Computed values

Pb2ScBiO6 (space group P4/mmm), at 3 GPa by GGA-PBE → change in volume -2.364 %
Sr3Nb2TiO9 (space group P-3m1), uniaxial strain ∥ [0001]: -0.75% by GGA-PBEsol → mean transverse strain 0.240 %
AlVSe4 (space group I-4), ε_biax = +2.4% in the (001) plane by GGA-PBEsol → strain normal to the (001) plane -1.854 %
Ba2ZrPbO6 (space group P4/mmm) by RPBE → formation energy -2.41 eV/atom
HfGeTi2O8 (space group Pmm2), under +0.75% shear between [010] and [001] by LDA → hole mass (harmonic mean over directions) 2.284 m_e
GaAlBN3 (space group Cm) by r2SCAN+D3(BJ) → lattice constant a 10.49 Å, lattice constant b 2.811 Å, lattice constant c 8.687 Å, density 4.474 g/cm³, mean distance to the nearest neighbour 1.707 Å, β of the conventional cell 119.9 °
GaScO3 (space group R32) by GW (G0W0@PBE) → calculated band gap 5.69 eV
YSc2In2N5 (space group Imm2), biaxially strained by +2% in the (001) plane, cell otherwise fixed by optB88-vdW (remark: doubtful) → mean electron effective mass 0.29 m_e
InGaSe3 (space group R-3c) by SevenNet-l3i5 (machine-learned potential) (remark: without LO-TO splitting) → highest zone-center phonon frequency 221 cm-1
Pb2Zr2N3F3 (space group Pmmm), at 5 GPa by LDA → volume 13.9 Å³/atom
Al4P3As (space group Amm2) by GGA-PBE → mean electron effective mass 0.31 m_e
alpha-Si3N4 (space group P31c), +1% biaxial strain in the (11-20) plane, other dimensions held by r²SCAN → hole mass (harmonic mean over directions) 1.428 m_e